Simulation summary

PET-OMat-S (machine-learned potential) predicts that intermetallic Pd₃Au₂AgSn₆ in C2/m, no. 12 has a volume of 22.3 Å³/atom.

rVV10 predicts that sodium gallium arsenide (NaGaAs) in C2/m, no. 12 (remark: doubtful: it includes the strain energy of another functional's geometry) has a formation energy of -0.38 eV/atom.

rigid-ion Morse (force field) predicts that CaMg3Ti4O12 in Pm has a bulk modulus of 182 GPa.

optB88-vdW gives a neutral Ni antisite on the Ge site (NiGe) (9-fold site) in hafnium titanium nickel germanide (Hf₂TiNi₄Ge₄) in Immm, no. 71 (33-atom supercell) a density of states within about 0.4 eV of the Fermi level of 0.552 states/eV per atom.

r2SCAN+D3(BJ)-ATM gives a Ga dopant on a Zn site (GaZn) in barium zinc pyrophosphate in P1̄, no. 2 (site fraction 1/4) a net spin moment of the cell of 1 μB and a largest spin moment on one atom of 0.253 μB.

MS0 gives a Ta dopant on a W site (TaW) (site 5 of 5) in intermetallic W₅MoIr₅Cu in Pm, no. 6 (site fraction 1/10) a density of states within about 0.4 eV of the Fermi level of 0.585 states/eV per atom.

DFT-HSE06 predicts that a La dopant on a Sr site (LaSr) in intermetallic SrPt₂In₂ in P2₁/m, no. 11 (dopant: La, 12.5%) has a density of states within about 0.4 eV of the Fermi level of 0.401 states/eV per atom.

DFT-r2SCAN gives intermetallic Sn₂HgBi₂ in P4/mbm, no. 127 a lattice constant a of 8.774 Å, a lattice constant c of 3.986 Å, a density of 9.266 g/cm³, a mean distance to the nearest neighbour of 3.249 Å and a shortest distance between two atoms of 3.217 Å.

PET-MAD-S 1.6 (machine-learned potential) predicts that a Ge dopant on an Al site (GeAl) (next to 6 Al, 2 Cu, 1 Mo and 3 W) in intermetallic W₃MoCu₂Al₁₀ in P4/mmm, no. 123 (site fraction 1/20) has a substitution energy of 0.53 eV.

r2SCAN+SOC gives the (110) surface of NbRuRhAl in P4mm (4.2 Å film) a calculated band gap of 0.00 eV.

DFT-r2SCAN predicts that beta-RbCrCl₃(100) surface (18.0 Å slab) (remark: not the ground state) has a surface energy of 0.14 J/m2.

DFT-HSE06 predicts that neutral Xe in an interstitial position (Xeᵢ) in palladium zinc fluoride (PdZn₂F₆) in P3̄1m, no. 162 (27-atom supercell) (remark: doubtful: a missing or small moment may come from starting with too little spin, or none) has a density of states within about 0.4 eV of the Fermi level of 0.000 states/eV per atom.

DFT-r2SCAN gives Sr₄LiHgPd₈Sb₆ in I4̄2m, no. 121 a density of states within about 0.4 eV of the Fermi level of 0.412 states/eV per atom and an energy of mixing from Sr2LiPd4Sb3 and Sr2HgPd4Sb3 in the P-4m2 structure of -1.615 meV/atom.

DFT-r2SCAN predicts that intermetallic Ti₂MoAl(110) surface in P4/mmm, no. 123 (6.8 Å slab) has a mean distance to the nearest neighbour of 2.680 Å, a distance between the film's outermost nuclei of 4.687 Å and a shortest distance between two atoms of 2.621 Å.

DFT-PBEsol predicts that intermetallic V₄Cr₃ in Cm, no. 8 has a calculated band gap of 0.00 eV.

DFT-PBEsol gives intermetallic ScZrInGa(110) surface in P4mm, no. 99 (4.3 Å slab) a work function of 3.68 eV.

vdW-DF2 gives intermetallic WMnRu₂ in Fm3̄m, no. 225 a density of states within about 0.4 eV of the Fermi level of 0.676 states/eV per atom, a spin polarisation near the Fermi level of 11.58 % and a largest spin moment on one atom of 3.353 μB.

SOGGA gives cesium thorium iodide (Cs₂ThI₆) in P3̄m1, no. 164 a calculated band gap of 3.15 eV.

MACE-MPA-0 (machine-learned potential) gives a P dopant on an O site (PO) (next to 3 Ca and 3 Mg) in calcium magnesium oxide (Ca₂MgO₃) in P3̄m1, no. 164 (site fraction 1/12) a substitution energy of 6.57 eV.

DFT-PBEsol predicts that a neutral Se monovacancy (VSe) (site 1 of 2) in Sc₆SiAs₂Se₃ in C2/m, no. 12 (36-atom supercell, elemental reference states) has a formation energy of 4.05 eV.

SevenNet-0 (machine-learned potential) predicts that K₃OBr(100) surface in P4/mbm, no. 127 (10.9 Å slab) has a surface energy of 0.19 J/m2.

DFT-HSE06 gives mercury molybdenum oxide (Hg₂Mo₂O₇) in P2/c, no. 13 a calculated widest gap near the Fermi level of 3.178 eV and a calculated gap between filled and empty levels of 3.178 eV.

DFT-HSE06 gives the (100) surface of BaPd2InAl in P4/nmm (4.6 Å film) a calculated band gap of 0.00 eV.

DFT-PBEsol predicts that intermetallic NbCuSn(010) surface in Pnma, no. 62 (5.8 Å slab) has a work function of 4.63 eV.

optB86b-vdW predicts that intermetallic Au₄Ag₇ in P6̄m2, no. 187 has a density of states within about 0.4 eV of the Fermi level of 0.288 states/eV per atom.

DFT-HSE06 predicts that a neutral F monovacancy (VF) in Cs₂MnF₂Cl₄ in I4/mmm, no. 139 (36-atom supercell) has a calculated widest gap near the Fermi level of 1.868 eV, a calculated gap between filled and empty levels of 1.868 eV, a net spin moment of the cell of 13 μB and a largest spin moment on one atom of 3.567 μB.

B1WC predicts that rubidium nickel bromide (Rb₂NiBr₅) in I4mm, no. 107 has a calculated widest gap near the Fermi level of 1.348 eV, a calculated gap between filled and empty levels of 1.348 eV and a largest spin moment on one atom of 0.906 μB.

r2SCAN+rVV10 predicts that Li₃SbNi₂O₆ in C2/m, no. 12 has a calculated widest gap near the Fermi level of 2.874 eV and a calculated gap between filled and empty levels of 2.874 eV.

r2SCAN+SOC gives CaPt3P in I4mm a volume of 17.4 Å³/atom.

DFT-PBEsol gives intermetallic Fe₆Co(112̄0) surface in R3̄, no. 148 (5.2 Å slab) a magnetic moment of 2.54 μB/atom.

DFT-HSE06 gives a (112̄0) slab of lanthanum rhodium selenide (La₂RhSe) in R3̄m, no. 166 (8.2 Å slab) (remark: doubtful: it includes the strain energy of another functional's geometry) a surface energy of 0.91 J/m2.

DFT-r2SCAN predicts that Ta5Ti2C7 in R-3m has a lattice constant a of 3.133 Å and a lattice constant c of 53.63 Å.